DFT results

DFT-PBE run on Nb₂CN (010) [#12], thickness t = 7.9 Å finished: density of states within about 0.2 eV of the Fermi level = 0.471 states/eV per atom
r2SCAN+rVV10 run on AlN, (001)-oriented slab, roughly 10 Å in thickness, outermost Al sites occupied by B finished: density of states within about 0.2 eV of the Fermi level = 0.095 states/eV per atom
revPBE run on In₃NiPd (11-20) [#156], thickness t = 8.9 Å (remark: doubtful) finished: density of states within about 0.2 eV of the Fermi level = 0.488 states/eV per atom
DFT-PBEsol run on Ti₂HfN₂O (110) [#107], thickness t = 6.5 Å finished: density of states within about 0.2 eV of the Fermi level = 0.495 states/eV per atom
DFT-PBE run on Co2NiSi6 [P-3m1] finished: density of states within about 0.2 eV of the Fermi level = 0.230 states/eV per atom
DFT-PBEsol run on GaAu (001) [#62], thickness t = 12.9 Å finished: density of states within about 0.2 eV of the Fermi level = 0.336 states/eV per atom
DFT-PBE run on Al₃Cu (010) [#12], thickness t = 4.2 Å (remark: doubtful: the k-mesh, or the interpolation on it, may be too coarse) finished: density of states within about 0.2 eV of the Fermi level = 0.470 states/eV per atom
vdW-DF2 run on ZrV2N3 [P-3m1], (10-10) surface, 7.8 Å film finished: density of states within about 0.2 eV of the Fermi level = 0.582 states/eV per atom